Formula	Space group	System	Method	Remark	Result
monoclinic As₂Sc₄Se₃	C2/m	+3% uniaxial strain along [010]	HSE06	-	V/N 23.5 Å^3/atom
orthorhombic BBrH₅N	Cmc2₁	on the lattice of BNH5Cl	HSE06+D3	-	average nearest-neighbor distance 1.218 Å; mean radius of the first coordination shell around the bromine site 2.065 Å
Sn3SeTe2	I4/mmm	+1.5% uniaxial strain along [001], other dimensions held	PET-MAD-S 1.6 (machine-learned potential)	-	total energy per atom referenced to zero strain 2.153 meV atom⁻¹; tension-positive uniaxial stress 1.445 GPa
NaAgCdSeS	P3m1	+3% uniaxial strain along [1-100], other dimensions held	r2SCAN	-	total energy per atom referenced to zero strain 4.030 meV atom⁻¹; tension-positive uniaxial stress 2.005 GPa
monoclinic Cu₂SSnTe₃Zn	Cm	-	r2SCAN	-	ρ 5.746 g/cm^3; average nearest-neighbor distance 2.438 Å; lattice parameter a 8.369 Å; lattice parameter b 8.444 Å; unit-cell parameter c 7.255 Å; conventional unit cell angle β 125.1 degrees
rhombohedral S₆Sn₂Ta	R3̄	-	r²SCAN+rVV10	-	ρ 4.969 g/cm^3; average nearest-neighbor distance 2.497 Å; lattice parameter a 6.344 Å; unit-cell parameter c 17.57 Å; average Ta-site bond length (6 nearest neighbors) 2.470 Å
trigonal Cl₆Mg₂Pb	P3̄1m	-	LDA	-	V/N 23.6 Å^3/atom
rhombohedral B₄InNP₄	R3m	-	SCAN+rVV10	doubtful: the cell isn't fully relaxed	D(E) averaged from about 0.2 eV below to about 0.2 eV above EF 0.124 states/eV per atom